At the the study of doping limits (r2SCAN, against HSE06's band edges) level, LiP3H2 (#178) shows a p-type doping limit relative to the valence band maximum of 0.64 eV.
At the the study of doping limits (r2SCAN, against HSE06's band edges) level, Zn3W3O8 (R3m) shows a p-type doping limit relative to the valence band maximum of -1.89 eV and an n-type doping limit below the conduction band minimum of 1.05 eV.